First-principles data

DFT (PBEsol) predicts that wurtzite ZnSe (-0.5% uniaxial strain along [0001]) has a strain energy per atom of 0.257 meV per atom and a σ (uniaxial, tension positive) of -0.435 GPa. MACE-MPA-0 (machine-learned potential) gives Sn2NiPdAg4 in P-4m2 (+3% shear strain between [001] and [110]) (remark: doubtful: it relaxed to a cell whose proportions differ from the given one's by over 8%) a strain energy per atom of 1.398 meV per atom and a τ_shear of 0.828 GPa. Tersoff (force field) predicts that β-quartz SiO2 (+2% biaxial strain in the (0001) plane) has a strain energy per atom of 3.727 meV per atom and an average in-plane stress (tensile positive) of 2.100 GPa. SevenNet-0 (machine-learned potential) predicts that Zr2Fe3Ge in P63/mmc (+3% uniaxial strain along [0001], other dimensions held) has a strain energy per atom of 8.921 meV per atom and a σ (uniaxial, tension positive) of 6.196 GPa. r2SCAN+D3(BJ) gives KLaHf2O6 in I-42m (+3% uniaxial strain along [001]) a strain energy per atom of 10.37 meV per atom and a σ (uniaxial, tension positive) of 7.836 GPa. DFT (PBEsol) predicts that hexagonal La2O3 (+3% biaxial strain in the (0001) plane) has a strain energy per atom of 18.80 meV per atom and an average in-plane stress (tensile positive) of 6.141 GPa. DFT-LDA predicts that GeGa2Te4 in R-3m (+0.8% biaxial strain in the (0001) plane) (remark: doubtful) has a strain energy per atom of 1.071 meV per atom. PET-OMAD-S (machine-learned potential) gives AlIn2As2Sb in Imm2 (+0.75% shear strain between [010] and [001]) a strain energy per atom of 0.172 meV per atom and a τ_shear of 0.254 GPa. TPSS gives tetragonal TiPbO3 (-1.2% biaxial strain in the (001) plane) a strain energy per atom of 2.693 meV per atom and an average in-plane stress (tensile positive) of -2.672 GPa. MACE-MPA-0 (machine-learned potential) gives Cr2GaCuSe6 in R3 (+0.5% uniaxial strain along [0001]) a strain energy per atom of 1.540 meV per atom and a σ (uniaxial, tension positive) of -0.633 GPa. PET-OMAD-S (machine-learned potential) predicts that Ge3Si3N8 in P-6 (-1.5% biaxial strain in the (0001) plane) has a strain energy per atom of 7.184 meV per atom and an average in-plane stress (tensile positive) of -6.792 GPa. DFT-LDA gives SnCSi6 in P-42m (+0.75% uniaxial strain along [001]) a strain energy per atom of 0.334 meV per atom and a σ (uniaxial, tension positive) of 0.793 GPa. PET-OMAD-S+D3(BJ) (machine-learned potential) predicts that Hf2SnGeO8 in Immm (+1% biaxial strain in the (100) plane, other dimensions held) has a strain energy per atom of 3.160 meV per atom and an average in-plane stress (tensile positive) of 4.330 GPa. MACE-MPA-0 (machine-learned potential) predicts that MgPb2Se2Te in Imm2 (-0.75% biaxial strain in the (010) plane) has a strain energy per atom of 1.196 meV per atom and an average in-plane stress (tensile positive) of -0.896 GPa. GFN1-xTB (tight binding) gives altaite (PbTe) (-2% biaxial strain in the (001) plane) a strain energy per atom of 24.34 meV per atom and an average in-plane stress (tensile positive) of -6.634 GPa. PET-OMat-S (machine-learned potential) gives NbFeBa2O6 in P4/mmm (-1% biaxial strain in the (001) plane) a strain energy per atom of 2.537 meV per atom and an average in-plane stress (tensile positive) of -2.973 GPa.